Computed values

PBEsol on HSE06+D3(BJ) geometries run on a-HfO₂-coated WS₂ monolayer, O vacancy (charge +2; 4.2 Å into the amorphous HfO2 from the interface; nearest its centre are O at 1.8 Å, Hf at 2.3 Å and O at 2.4 Å) in a stack (remark: atoms' shifts narrowly missed their lab check; one small model of the interface) finished: defect-induced initial-state O 1s CLS of a single atom at 2.8 Å from the centre of the defect = 0.15 eV, defect-induced initial-state O 1s CLS of a single atom at 2.9 Å from the centre of the defect = 0.39 eV, average initial-state O 1s BE shift due to the defect for the 2 atoms in the lower-valued of 2 groups 3.1 Å from its center = 0.29 eV, defect-induced O 1s BE shift without final-state effects (mean of 2 atoms 3.1 Å from the defect center, higher signed value of the 2 site types there) = 0.35 eV, initial-state O 1s core-level shift (CLS) in binding energy due to the defect for a single atom at 3.2 Å from its centre (lower in value of 2 inequivalent sites there) = 0.26 eV, initial-state ΔBE(O 1s) due to the defect (single atom, higher ΔBE of 2 site types 3.2 Å from defect center) = 0.40 eV
PBEsol on HSE06 geometries run on SiO₂ on the (0001) and (000-1) surfaces of 4H-SiC, C dangling bond (backed by three Si) with added NH2 (charge +1; spin moment 1 μB; 0.6 Å into the amorphous SiO2 from the interface at the C face (000-1) of 4H-SiC; nearest its centre are N at 0.1 Å, H at 1.0 Å and H at 1.1 Å) in a stack (remark: atoms' shifts narrowly missed their lab check; one small model of the interface) finished: defect-induced initial-state O 1s CLS of a single atom at 3.3 Å from the centre of the defect = 0.64 eV, defect-induced initial-state Si 2p CLS of a single atom at 3.3 Å from the centre of the defect = 0.61 eV, defect-induced initial-state O 1s CLS of a single atom at 3.4 Å from the centre of the defect = 0.49 eV, defect-induced initial-state Si 2p CLS of a single atom at 3.4 Å from the centre of the defect = 0.61 eV, defect-induced initial-state Si 2p CLS of a single atom at 3.5 Å from the centre of the defect = 0.53 eV, defect-induced initial-state C 1s CLS of a single atom at 3.6 Å from the centre of the defect = 0.58 eV
PBEsol on HSE06 geometries run on a-Al₂O₃/a-In₃GaZn₂O₈ stack, O vacancy with added N (charge +1; 0.1 Å into the amorphous In3GaZn2O8 from the interface; nearest its centre are N at 0.0 Å, O at 1.5 Å and Al at 1.9 Å) in a stack (remark: atoms' shifts narrowly missed their lab check; one small model of the interface) finished: defect-induced ΔE_B(O 1s) (initial state, one atom 2.7 Å from the defect center, 3rd highest of 3 distinct values there) = 0.05 eV, defect-induced O 1s XPS binding energy shift in the initial-state approximation for an atom located 2.7 Å from the center of the defect, ranked 2nd of the 3 types there in descending order of value = 0.48 eV, defect-induced chemical shift of the oxygen 1s binding energy (initial state, one atom, highest value among 3 environments at 2.7 Å from the defect centre) = 0.55 eV, defect-induced initial-state O 1s CLS of a single atom at 2.9 Å from the centre of the defect = 0.27 eV, mean initial-state O 1s core-electron binding energy shift (ΔCEBE) induced by the defect on 2 atoms lying 3.0 Å from its centre = 0.23 eV, defect-induced initial-state O 1s CLS of a single atom at 3.3 Å from the centre of the defect = 0.32 eV
PBEsol on HSE06 geometries run on orthorhombic Hf₀.₅Zr₀.₅O₂(100)/amorphous SiO₂ stack, O vacancy with added H (charge +3; 1.4 Å into the amorphous SiO2 from the interface; nearest its centre are H at 0.0 Å, O at 1.0 Å and O at 1.8 Å) in a stack (remark: atoms' shifts narrowly missed their lab check; one small model of the interface; the alloy is an ordered stand-in; includes a wider rearrangement of the stack; atoms move off their sites; the passivant doesn't stay bonded at the defect) finished: defect-induced initial-state O 1s CLS of a single atom at 1.0 Å from the centre of the defect = 1.55 eV, defect-induced initial-state O 1s CLS of a single atom at 1.8 Å from the centre of the defect = 1.01 eV, defect-induced initial-state Si 2p CLS of a single atom at 2.5 Å from the centre of the defect = 1.46 eV, defect-induced initial-state O 1s CLS of a single atom at 2.5 Å from the centre of the defect = 0.90 eV, initial-state O 1s core-level shift (CLS) in binding energy due to the defect for a single atom at 2.7 Å from its centre (lower in value of 2 inequivalent sites there) = 0.72 eV, initial-state ΔBE(O 1s) due to the defect (single atom, higher ΔBE of 2 site types 2.7 Å from defect center) = 1.14 eV
PBEsol on HSE06 geometries run on SiO₂/Si₀.₅Ge₀.₅(001) system with the in-plane lattice parameter fixed to that of Si, O dangling bond (backed by one Si) (charge -1; 5.5 Å into the amorphous SiO2 from the interface; nearest its centre are O at 0.0 Å, Si at 1.5 Å and O at 2.7 Å) in a stack (remark: atoms' shifts narrowly missed their lab check; one small model of the interface; the alloy is an ordered stand-in) finished: defect-induced initial-state O 1s CLS of a single atom at 0.0 Å from the centre of the defect = -4.05 eV, defect-induced initial-state Si 2p CLS of a single atom at 1.5 Å from the centre of the defect = -2.50 eV, defect-induced ΔE_B(O 1s) (initial state, one atom 2.7 Å from the defect center, 3rd highest of 3 distinct values there) = -1.50 eV, defect-induced O 1s XPS binding energy shift in the initial-state approximation for an atom located 2.7 Å from the center of the defect, ranked 2nd of the 3 types there in descending order of value = -1.44 eV, defect-induced chemical shift of the oxygen 1s binding energy (initial state, one atom, highest value among 3 environments at 2.7 Å from the defect centre) = -1.35 eV, defect-induced initial-state O 1s CLS of a single atom at 3.0 Å from the centre of the defect = -1.24 eV
PBEsol on HSE06 geometries run on a-HfO₂/a-In₃GaZn₂O₈ stack, O vacancy with added 2 H (charge +2; 0.4 Å into the amorphous In3GaZn2O8 from the interface; nearest its centre are H at 1.3 Å, O at 1.8 Å and Ga at 1.9 Å) in a stack (remark: atoms' shifts narrowly missed their lab check; one small model of the interface) finished: defect-induced initial-state O 1s CLS of a single atom at 1.8 Å from the centre of the defect = 0.80 eV, defect-induced initial-state Ga 2p CLS of a single atom at 1.9 Å from the centre of the defect = 1.12 eV, defect-induced initial-state Hf 4f CLS of a single atom at 2.1 Å from the centre of the defect = 0.64 eV, defect-induced initial-state O 1s CLS of a single atom at 2.3 Å from the centre of the defect = 0.39 eV, defect-induced initial-state O 1s CLS of a single atom at 2.5 Å from the centre of the defect = 0.73 eV, defect-induced initial-state Zn 2p CLS of a single atom at 2.9 Å from the centre of the defect = 1.22 eV
PBEsol on HSE06 geometries run on SiO₂-on-silicon system with (001) substrate orientation, Si dangling bond (backed by three O) with added S (charge -1; 2.9 Å into the amorphous SiO2 from the interface; nearest its centre are S at 1.0 Å, Si at 1.0 Å and O at 2.3 Å) in a stack (remark: atoms' shifts narrowly missed their lab check; one small model of the interface) finished: defect-induced initial-state O 1s CLS of a single atom at 4.6 Å from the centre of the defect = -0.50 eV